Crystal; Symmetry; System; Method; Remark; Result
Cu6CrO8; Fm-3m; neutral Cu vacancy, 30-atom cell; r2SCAN; doubtful: the cells may be in different spin or electronic states, so their differences needn't come from the stated change; "N(E) within ~0.4 eV of EF 0.273 states/eV per atom; spin polarisation near the Fermi level 11.03 %; total spin magnetic moment of the cell 8.786 μB; largest atomic spin magnetic moment 2.473 μB"
RbClF; I4/mmm; -; SevenNet-l3i5 (machine-learned potential); -; bulk modulus K 17 GPa
In5N2P2Sb; I-4m2; (100) surface, 5.9 Å film; vdW-DF3-opt2; -; N(E) within ~0.2 eV of EF 0.141 states/eV per atom
PtNi2Cu3; P-6m2; (11-20)-oriented surface, t_film = 3.9 Å; r2SCAN; -; work function φ 4.62 eV
Sr2MgAu4In3; C222; Pt substituting for Au (site 1 of 3), 1 in 12; r2SCAN; -; "cell parameter a 6.622 Å; length of lattice vector b 6.601 Å; unit cell dimension c 11.28 Å; average bond length at the dopant site (4 nearest neighbors) 2.678 Å; relative change in volume per atom -0.676 %"
ordered TiCo2Ga0.5Al0.5; P4/mmm; tin atom occupying an aluminum lattice site, 1/4 substitution; r²SCAN+rVV10; -; "N(E) within ~0.4 eV of EF 0.351 states/eV per atom; spin polarisation near the Fermi level 71.37 %; total spin magnetic moment of the cell 9.019 μB; largest atomic spin magnetic moment 0.976 μB"
La3CuGeS7; P63; bismuth atom occupying a sulfur lattice site (site 2 of 3), 1/14 substitution; r2SCAN; -; "total spin magnetic moment of the cell 1 μB; largest atomic spin magnetic moment 0.230 μB"
Ta2Nb4Al7; R-3m; -; r2SCAN; -; enthalpy of formation -0.36 eV atom⁻¹
SrNiGe3; I4mm; (1 0 0)-oriented surface, t_film = 6.5 Å; PET-OMat-S (machine-learned potential); -; surface formation energy 0.72 J m-2
Y2ZnIn; Fm-3m; neutral hydrogen interstitial defect, periodic cell with 32 atoms; HSE06; -; N(E) within ~0.4 eV of EF 0.481 states/eV per atom
ordered SrMgSi0.5Sn0.5; P21/m; -; r²SCAN+rVV10; -; atomic volume 27.7 A^3/atom
Fe4Co3Ni9; P-4m2; Pd substituting for Ni (site 3 of 5), 11.1% Pd; HSE12s; doubtful: the cell isn't fully relaxed; "N(E) within ~0.4 eV of EF 0.291 states/eV per atom; spin polarisation near the Fermi level -18.71 %; total spin magnetic moment of the cell 27.97 μB; largest atomic spin magnetic moment 3.611 μB"
Hg5BiTe6; P1; near configuration; HSE06; doubtful: it includes the strain energy of another functional's geometry; pair binding energy (negative = bound) -0.250 eV
MnFe3Co; Imm2; -; PET-OMat-S (machine-learned potential); -; enthalpy of formation 0.06 eV atom⁻¹
ordered Rb1.5Na0.5WO4; P-3m1; selenium atom occupying an oxygen lattice site (2-fold site), 1/24 substitution; AM05; -; "theoretical largest Eg near the Fermi energy 3.765 eV; theoretical energy gap between occupied and unoccupied states 3.765 eV"
GeCu2O4; Fddd; tantalum atom occupying a germanium lattice site, 1/4 substitution; r2SCAN; not the ground state; "total spin magnetic moment of the cell 7 μB; largest atomic spin magnetic moment 0.602 μB"
ordered InGaTe1.5S1.5; Cm; -; rev-vdW-DF2; -; atomic volume 27.3 A^3/atom
Ga4N2PAs; Pm; zinc atom occupying a gallium lattice site (site 1 of 4), 1/16 substitution; r²SCAN+SOC; -; ΔE_sub 0.43 eV
Ti2InN; P63/mmc; selenium atom occupying a nitrogen lattice site, 1/8 substitution; LDA; doubtful: it includes the strain energy of another functional's geometry; ΔE_sub 4.52 eV
Sc4AsS3; I4/mmm; neutral missing scandium atom (next to 1 As and 5 S), 32 atoms per supercell, pure elements as reference; r²SCAN+rVV10; -; energy of formation 1.61 eV
FePS; P21/c; silicon atom occupying a phosphorus lattice site, dopant: Si, 12.5%; OFR2; -; "total spin magnetic moment of the cell 0.995 μB; largest atomic spin magnetic moment 0.719 μB"
YScSb2; R-3m; germanium atom occupying an antimony lattice site, 1/14 substitution; r²SCAN+SOC; doubtful: it includes the strain energy of another functional's geometry; ΔE_sub 1.06 eV
Ca2HfThBr12; Pmm2; neutral Br vacancy (site 8 of 8), 32-atom cell; rVV10; -; "theoretical largest Eg near the Fermi energy 1.280 eV; theoretical energy gap between occupied and unoccupied states 0.000 eV"
Sr3Ca5; R-3m; (11-20) surface, 4.0 Å film; optB88-vdW; doubtful; N(E) within ~0.2 eV of EF 1.471 states/eV per atom
NiAuSnSb; -; (11-20)-cut slab, thickness: approx. 10 Å, indexing: ordered cell, substitution: In for outermost Sn; rev-vdW-DF2; -; N(E) within ~0.2 eV of EF 0.553 states/eV per atom
ScPt5Pd2; I4/mmm; neutral platinum antisite on the palladium site, 32 atoms per supercell, pure elements as reference; HSE06; doubtful: it includes the strain energy of another functional's geometry; energy of formation 0.03 eV
kesterite CZGeS; I-4; scandium atom occupying a zinc lattice site, 1/5 substitution; r2SCAN; -; "cell parameter a 5.316 Å; unit cell dimension c 10.68 Å; average bond length at the dopant site (4 nearest neighbors) 2.456 Å; relative change in volume per atom 1.785 %"
ordered NbMnNiAl0.5Ga0.5; P-4m2; -; r²SCAN-L; -; N(E) within ~0.4 eV of EF 0.807 states/eV per atom
Hg2Zn5S6Se; P1; -; r2SCAN; -; "cell parameter a 3.911 Å; length of lattice vector b 6.832 Å; unit cell dimension c 11.87 Å"
RbAgO2; C2/c; (1 0 0)-oriented surface, t_film = 6.5 Å; PBEsol; -; electron affinity (EA) 1.83 eV
V4SiSb2; I4/mcm; (1 0 1)-oriented surface, t_film = 4.2 Å; PBEsol; -; surface formation energy 1.66 J m-2
HgGa4As4S; R3m; -; AM05; -; conduction-band effective mass 0.03 m_0